## Ag2CoFeO4 (space group R-3m), gap: HSE06, wavelength: 193, thickness: 500
r2SCAN+U results
calculated E_P at the smallest direct gap: 0.03 eV

## In3O3N (space group R-3m), temperature: 300
Boltzmann equation in r2SCAN results
r²SCAN-calculated mean κ_ph at room temperature: 19.3 W/mK
lattice thermal conductivity along the least conductive direction at room temperature (BTE, r2SCAN): 18.68 W/mK
anisotropy factor κ_lat(max)/κ_lat(min) at room temperature from the BTE with the r2SCAN meta-GGA: 1.10
r2SCAN Boltzmann-equation mean phonon linewidth relative to frequency at room temperature: 1.47 %
fraction of the phonon thermal conductivity carried by interband tunneling at room temperature (r2SCAN BTE): 1.56 %

## cubic AgTe₃ (space group Im3̄m, No. 229)
r2SCAN+rVV10 results
E_f: -0.02 eV atom⁻¹

## rhombohedral SnBi₂PbBa₄O₁₂ (space group R3, No. 146)
r2SCAN, from the optical spectrum results
free-carrier plasma frequency ω_p: 1.58 eV

## Ir(111) surface
r2SCAN results
γ_surf: 2.53 J/m²

## orthorhombic Nb₂TaLiNa₂O₆ (space group Cmcm, No. 63)
HSE06 results
calculated minimum vertical gap between the valence and conduction bands: 2.41 eV

## monoclinic MgRb₂I₄ (space group P2₁/m, No. 11)
r2SCAN+rVV10 results
E_f: -1.50 eV atom⁻¹

## tetragonal GaZn₂CuTe₄(110) surface (space group I4̄2m, No. 121)
r2SCAN results
γ_surf: 0.34 J/m²

## orthorhombic TiY₂S₅ (space group Pbam, No. 55)
rev-vdW-DF2 results
magnetic moment per atom: 0.00 Bohr magnetons per atom

## monoclinic GaRbCs₂OS₂ (space group P2₁/c, No. 14)
DD-r2SCANH with spin-orbit coupling results
calculated band gap: 5.01 eV

## monoclinic In₂AgNaSe₄(111) surface (space group P2/c, No. 13)
r2SCAN+rVV10 results
γ_surf: 0.49 J/m²

## monoclinic ordered Hf₀.₅Zr₀.₅O₂ (space group Pc, No. 7)
MPB, on r2SCAN with the gap of HSE06 results
minimum wavelength for anomalous GVD in a waveguide: 510 nm

## cubic TiNi₂O₄ (space group Fd3̄m, No. 227), transition: Curie
HSE06 fit to orders results
HSE06 Weiss constant from a fit to ordered spin states: 14 K

## orthorhombic PdO₂ (space group Pnnm, No. 58), gap: G0W0, wavelength: 248, thickness: 500
r2SCAN+rVV10 with independent particles and G0W0's gap results
spread of the absorption onset energy E_onset between polarisations: 0.12 eV
optical absorption coefficient α at 248 nm: 132.43 per μm
theoretical maximum solar cell efficiency for a film 500 nm thick: 19.7 %
IPA optical dielectric constant: 17.77

## tetragonal ZnLaPO (space group P4/nmm, No. 129), temperature: 300
HSE06 results
κ_L,c (300 K, BTE, HSE06): 3.32 W/mK

## cubic Ru₄Hf₃Er (space group Im3̄m, No. 229)
r2SCAN results
volumetric mass density: 13.33 g/cc
energy relative to competing phases: 24 meV per atom
total density of states (TDOS) at E_F: 0.22 per eV per atom